Computed values

rhombohedral La₃CoBi (R-3m), In replacing Bi (In_{Bi}), 1 in 7
functional: r2SCAN
ΔE_sub: 0.81 eV

rhombohedral GaAl₄As₂Sb₃ (R3m), Zn replacing Ga (Zn_{Ga}), 25% Zn
functional: r2SCAN
remark: doubtful: the moment doesn't fit the electron count, so bands are partly filled on this k-mesh
calculated widest gap in the density of states around EF: 0.482 eV
calculated energy separation between the highest filled and lowest empty states: 0.000 eV